Simulation summary

* amorphous InZnO_x (In/Zn = 1/2), O atom (bonded to 2 In and 1 Zn at 1.88 to 2.13 Å), quenched sample no. 4, free of defects: r2SCAN with semicore states (remark: such values missed their lab check; a learned potential made the glass) ¹⁷O quadrupolar coupling constant C_Q 2.65 MHz
* wurtzite GaN (P63mc), Li on Ga's site next to Mg on Ga's site, in its lowest form at each charge: HSE06 (remark: the pair may not be bound; not checked against measurements) lowest principal value of the elastic dipole tensor for q = -2, EF = E_VBM (positive = expansive) 5.5 eV, middle eigenvalue of the elastic dipole tensor, charge state -2, EF at the valence band maximum (positive for lattice expansion) 7.4 eV, most positive principal value of the elastic dipole tensor for charge state -2, Fermi level pinned at the VBM (positive for an expansive defect) 8.1 eV
* IGZO (InGaZnO4) (P2/m, #10), W incorporated on the Ga sublattice, Ga and Zn ordered in rows, charge +1, spin 1, about Cs symmetry, nucleus: In with 6 O at 2.14 to 2.23 Å, 3.69 Å from the atom with the most spin, mean of 2 alike: HSE06 CQ(¹¹⁵In) 153 MHz, asymmetry of the EFG tensor 0.81, Voronoi atomic spin population ρ 0.007 electrons, l = 0 projected spin population in the atom's PAW sphere 0.005 electrons, p-orbital spin population in the atom's PAW sphere 0.003 electrons, d-projected spin magnetization within the atom's PAW sphere 0.001 electrons
* amorphous In-Ga-Zn oxide (In:Ga:Zn = 2:1:2), O atom (bonded to 1 Ga and 2 Zn; 3.48 Å from the defect) at an O vacancy with one H 3.5 Å away (charge -1; as H on metal; the missing O was bonded to 1 In, 1 Ga and 1 Zn; the metals nearest to the vacant site are Zn at 1.7 Å, In at 1.9 Å, In at 2.4 Å, Zn at 3.3 Å and In at 3.4 Å): HSE06 on r2SCAN geometries (remark: such values missed their lab check; a learned potential made the glass; it may ionize in a larger cell; metals trap two of the electrons, and in HSE06 such forms are almost never as stable as charge +1) ¹⁷O quadrupolar coupling constant C_Q 4.75 MHz
* extra Ge atom in hydrogenated amorphous silicon carbide (SiC:H) with 42% H, midgap Fermi level: HSE06 on r2SCAN geometries (remark: not checked against measurements; the glass is a bond-switching model; no lower charge was tried) most stable charge state 0.00 e
* A-lanthana, Hf–Sr complex (Hf_{La}–Sr_{La}), +1 charge state, S = 1/2, symmetry close to C1: PBEsol on HSE06 geometries (remark: a lower, rearranged state exists) net unpaired spin on all hafnium atoms combined -0.01 electrons, net unpaired spin on all lanthanum atoms combined 0.00 electrons, net unpaired spin on all oxygen atoms combined 1.01 electrons, net unpaired spin on all strontium atoms combined 0.00 electrons
* hydrogen interstitial (H_i) in amorphous In-Ta oxide with In:Ta = 5:1: r²SCAN (remark: a learned potential made the glass; not checked against measurements; leaves out levels buried in the valence band; some of its traps are shallow in r2SCAN, and may ionise in a larger cell) σ(εKS) of the filled defect level over sites, charge -1, OH group with two trapped electrons nearby 0.20 eV
* HZO (HfZrO4) (Pc, #7), Sr–W complex (Sr_{Hf}–W_{Hf}), polar orthorhombic phase, Hf and Zr in alternate (001) planes, charge -2, spin 1, about C1 symmetry, nucleus: O with 1 W at 2.07 Å, 1 Hf at 2.13 Å and 1 Zr at 2.15 Å, 2.07 Å from the atom with the most spin: r2SCAN on HSE06 geometries Voronoi atomic spin population ρ 0.065 electrons
* beta-gallium(III) oxide (C2/m, #12), vanadium incorporated on the Ga sublattice, charge +1, spin 1/2, on the Ga site with 6 O at a mean 2.00 Å, about Cs symmetry, nucleus: O with 1 V at 1.87 Å and 2 Ga at 1.89 Å, 1.87 Å from the atom with the most spin: r2SCAN on HSE06 geometries e²qQ/h for ¹⁷O 4.55 MHz, Voronoi atomic spin population ρ -0.027 electrons
* CoCp2 adsorbed on Co/Si-terminated CoSi(100) precovered with 1.9 (Cp) per nm², simulation cell of 1.56 nm² in the surface plane: rev-vdW-DF2 (remark: this method missed its lab check on clean surfaces) E_ads (negative if bound) -1.40 eV, ΔE_ads relative to the clean surface (positive = weaker adsorption) 0.01 eV
* the Si adatom on Si-terminated MnP-type PdSi(001), ideal cut, lowest-energy termination: RPBE + transition-state theory with r2SCAN vibrations (remark: the same calculation in r2SCAN missed its lab check on pure metals' adatoms; its lowest form is Si vacancy plus 2 × Si adatom; a lower path may exist; a lower form of the defect may exist; may depend on the cell's size; this ideal face wouldn't be stable in equilibrium; an unusually large prefactor, for which the harmonic approximation is untested) log10 of the defect diffusion coefficient in cm²/s at 300 °C perpendicular to [010] -9.2
* CH4 adsorbed on GaAs(110) with one OH on each top Ga and one H on each top As, adsorbed as the whole molecule, 0.74 per square nanometre: ωB97M-V//r2SCAN+rVV10 (remark: not checked against measurements; the surface is metastable, as it has a lower form) adsorption energy E_ads (negative = exothermic) -0.16 eV
* elementary step CH3CH2I* → CH3CHI* + H* on the Rh(111) surface precovered by 2.5 Me-amd nm⁻², 1.57 nm² cell, Me-amd: N,N'-dimethylacetamidinate: r2SCAN+rVV10//rev-vdW-DF2 (remark: the same calculation in rev-vdW-DF2 missed its lab check on clean surfaces' barriers; the barrier may be too high, as the path starts above the reactants' lowest state; any barrier to entering the layer is left out; the slab's lower magnetic state isn't used) energy of the activated complex relative to the reactant in the gas phase -0.24 eV
* ZnSe (F-43m) with As on 3.12% of the Se sites (6.9×10²⁰ cm⁻³), periodic array of neutral dopants, at the undoped r2SCAN lattice, no spin-orbit coupling: LAK on r2SCAN geometries (remark: not checked against measurements; the mass is rough, as the band is strongly mixed) doped-to-undoped band velocity ratio at the Fermi surface, corrected for supercell band folding 0.96
* rutile titanium dioxide, Pt incorporated on the Ti sublattice, total magnetization (μB): 2 for q = +2, 1 for q = +1: HSE06 (remark: the spin is unsure; depends on the cell's size) generalised configuration coordinate offset ΔQ between the +2 and +1 charge states 2.41 amu^½ Å, largest single-atom relaxation between charge states +2 and +1 0.19 Å
* bare Mo(110), band of the antisymmetric deformation of CH3 bonded to two Mo and Pt (mixed with the antisymmetric deformation of CH3 bonded to Pt; the higher in wavenumber of 2 such; one mode per cell) at the reacting site after the step Pt(MeCp)Me3 → Pt(MeCp)Me2* + Me*, 1.1 nm² cell: r2SCAN+rVV10 (remark: other bonds also changed, which the equation doesn't show; the product may have lower forms) contribution of the assigned motion to the band 65 %